Task: estimate the B3LYP-D4/C-PCM result for the aqueous cleavage of the Si-O bond of Si(OH)3-OGe(OH)3 (a cluster model of SiGe's oxide) by HO2⁻ (keeping its O-O bond) (1 M etchant, 3 more waters treated explicitly, associative channel) (remark: this method missed its lab check).
Answer: Gibbs free energy increase at 25 °C between the two points that define the ωB97M-V barrier 68.6 kJ mol⁻¹

Q: What does B3LYP-D4/C-PCM give for the aqueous cleavage of the Ge-O bond of GeH(GeH3)2-OH (a cluster model of germanium) by water (3 further explicit waters, in pure water, associative path) (remark: this method missed its lab check)?
A: The Gibbs free energy increase at 25 °C between the two points that define the ωB97M-V barrier is 92.4 kJ mol⁻¹.

Q: What does B3LYP-D4/C-PCM give for HF2⁻ attack on the Si-C bond of SiH-CH2 at one corner of cage Si4(CH2)6, the remaining corners capped with H, in water (cluster model of SiC) (extra explicit H2O: 3, etchant: 1 mol/L, pathway: direct, no adduct) (remark: this method missed its lab check)?
A: The Gibbs free energy increase at 25 °C between the two points that define the ωB97M-V barrier is 183.2 kJ mol⁻¹.

Task: estimate the B3LYP-D4/C-PCM result for the Si–Si bond-breaking reaction of F⁻ with SiF3-Si(SiH3)(GeH3)2, a cluster model for SiGe, in water (1 M etchant, 3 more waters treated explicitly, associative channel) (remark: this method missed its lab check).
Answer: Gibbs free energy increase at 25 °C between the two points that define the ωB97M-V barrier 68.9 kJ mol⁻¹

Task: estimate the B3LYP-D4/C-PCM result for germanium–germanium bond cleavage of GeH(OH)2–GeH3 by acid hydrolysis with H3O⁺ in water, modelling germanium (extra explicit H2O: 3, etchant: 1 mol/L, pathway: direct, no adduct) (remark: this method missed its lab check; probably too high, as the hydronium must stay beside the bond; ωB97M-V's barriers for Ge and SiGe are far above those from measured etch rates).
Answer: Gibbs free energy increase at 25 °C between the two points that define the ωB97M-V barrier 199.6 kJ mol⁻¹

Task: estimate the B3LYP-D4/C-PCM result for the aqueous oxidation of the Si-Si bond of SiF3-Si(GeH3)3 (a cluster model of SiGe) by H2O2 (3 further explicit waters, etchant at 1 mol/L, multistep oxidation) (remark: this method missed its lab check).
Answer: Gibbs free energy increase at 25 °C between the two points that define the ωB97M-V barrier 51.9 kJ mol⁻¹

Q: What does B3LYP-D4/C-PCM give for NH3-promoted Si–O hydrolysis in water of Si(CH3)2(OH)-OSiH3 (a cluster model of low-k organosilicate glass) (1 M etchant, 3 more waters treated explicitly, associative channel) (remark: this method missed its lab check)?
A: The Gibbs free energy increase at 25 °C between the two points that define the ωB97M-V barrier is 89.2 kJ mol⁻¹.

Q: What does B3LYP-D4/C-PCM give for the aqueous oxidation of the Si-Ge bond of SiH2-Ge on an edge of a ten-atom cage cut from silicon and capped with H, as on a (100) face, with Si elsewhere (a cluster model of SiGe) by H2O2 (reactants plus 3 explicit H2O, etchant conc. 1 M, multistep oxidative route) (remark: this method missed its lab check; ωB97M-V's barriers for Ge and SiGe are far above those from measured etch rates)?
A: The Gibbs free energy increase at 25 °C between the two points that define the ωB97M-V barrier is 124.8 kJ mol⁻¹.

Task: estimate the B3LYP-D4/C-PCM result for the aqueous cleavage of the Ge-Ge bond of Ge(GeH3)2(OH)-GeH3 (a cluster model of germanium) by F⁻ with NH4⁺ (3 further explicit waters, etchant at 1 mol/L, its parts already together, direct path with no adduct) (remark: this method missed its lab check; ωB97M-V's barriers for Ge and SiGe are far above those from measured etch rates).
Answer: Gibbs free energy increase at 25 °C between the two points that define the ωB97M-V barrier 131.9 kJ mol⁻¹

Task: estimate the B3LYP-D4/C-PCM result for Si–C bond cleavage in the SiC or SiCO cluster model SiF3-CH2Si(OH)3 by F⁻ in aqueous solution (1 M etchant, 3 more waters treated explicitly, associative channel) (remark: this method missed its lab check).
Answer: Gibbs free energy increase at 25 °C between the two points that define the ωB97M-V barrier 141.8 kJ mol⁻¹

Task: estimate the B3LYP-D4/C-PCM result for hydrolysis of the Si–O bond in the SiO2 cluster model Si(OH)F2-OSiH3 by H2O in aqueous solution (no explicit water beyond the model, etchant concentration 1 mol·L⁻¹, associative mechanism) (remark: this method missed its lab check).
Answer: Gibbs free energy increase at 25 °C between the two points that define the ωB97M-V barrier 128.6 kJ mol⁻¹

Q: What does B3LYP-D4/C-PCM give for H3PO4 attack on a GaCl2(H2O)-OGa(OH)2(H2O) cluster representing Ga2O3 with Ga–O bond rupture in aqueous medium (3 additional explicit water molecules, 1 M etchant, pathway in which the metal first binds the incoming group) (remark: this method missed its lab check; a structure keeps a stray imaginary mode; the metal has fewer neighbors than in many solids, so may react far more easily than its film; the metal may hold too few waters; ωB97M-V's barriers on metals are below measured ones; forms with a further bridge, which can be much lower, were left out)?
A: The Gibbs free energy increase at 25 °C between the two points that define the ωB97M-V barrier is 43.2 kJ mol⁻¹.

Task: estimate the B3LYP-D4/C-PCM result for HF2⁻-induced cleavage of the In-O bond in the In(OH)2(H2O)-OSn(OH)3 cluster model of an In, Ga, Zn or Sn oxide (e.g. IGZO or ITO), in aqueous solution (3 additional explicit water molecules, 1 M etchant, pathway in which the metal first binds the incoming group) (remark: this method missed its lab check; the metal has fewer neighbors than in many solids, so may react far more easily than its film; the metal may hold too few waters; ωB97M-V's barriers on metals are below measured ones; forms with a further bridge, which can be much lower, were left out).
Answer: Gibbs free energy increase at 25 °C between the two points that define the ωB97M-V barrier 53.5 kJ mol⁻¹

Task: estimate the B3LYP-D4/C-PCM result for the aqueous cleavage of the Si-O bond of Si(CH3)(OH)2-OSiH3 (a cluster model of a low-k organosilicate) by water (2 further explicit waters, in pure water, associative path) (remark: this method missed its lab check).
Answer: Gibbs free energy increase at 25 °C between the two points that define the ωB97M-V barrier 123.4 kJ mol⁻¹

Q: What does B3LYP-D4/C-PCM give for the cleavage of the Ge-H bond of GeH(SiH3)2-H (a cluster model of SiGe) by F⁻ with NH4⁺ in aqueous solution (3 extra explicit H2O, [preassociated etchant] = 1 M, direct route, no adduct) (remark: this method missed its lab check; ωB97M-V's barriers for Ge and SiGe are far above those from measured etch rates)?
A: The Gibbs free energy increase at 25 °C between the two points that define the ωB97M-V barrier is 148.7 kJ mol⁻¹.

Task: estimate the B3LYP-D4/C-PCM result for the aqueous cleavage of the Ge-Si bond of GeH2-Si on an edge of a ten-atom cage cut from silicon and capped with H, as on a (100) face, with Si elsewhere (a cluster model of SiGe) by OH⁻ (extra explicit H2O: 3, etchant: 1 mol/L, pathway: direct, no adduct) (remark: this method missed its lab check; ωB97M-V's barriers for Ge and SiGe are far above those from measured etch rates).
Answer: Gibbs free energy increase at 25 °C between the two points that define the ωB97M-V barrier 122.1 kJ mol⁻¹

Task: estimate the B3LYP-D4/C-PCM result for the attack of HF on SiF3-OTi(OH)3 (a cluster representing titanium silicate) that breaks the Si–O bond in water (1 M etchant, 3 more waters treated explicitly, associative channel) (remark: this method missed its lab check; the metal has fewer neighbors than in many solids, so may react far more easily than its film; the metal may hold too few waters; forms with a further bridge, which can be much lower, were left out).
Answer: Gibbs free energy increase at 25 °C between the two points that define the ωB97M-V barrier 39.7 kJ mol⁻¹

Q: What does B3LYP-D4/C-PCM give for H3O⁺-promoted hydrolysis of the Ge–O bond of the SiGe oxide model cluster Ge(OH)F2-OSiH3 in water (1 M etchant, 3 more waters treated explicitly, associative channel) (remark: this method missed its lab check; probably too high, as the hydronium must stay beside the bond)?
A: The Gibbs free energy increase at 25 °C between the two points that define the ωB97M-V barrier is 47.0 kJ mol⁻¹.